Computed values

crystal & space group & theory & cell volume per atom [Å³/atom] \\
\hline
rhombohedral Mg$_{3}$Ni$_{7}$B$_{2}$ & R$\bar{3}$m, No. 166 & r2SCAN & 12 \\
Cs2SrF4 & Cmce & PBEsol & 23 \\
RbCu2I2Br & Cmcm & r2SCAN+rVV10 & 32 \\
rhombohedral PtBr$_{2}$ & R$\bar{3}$m, No. 166 & r2SCAN+rVV10 & 25 \\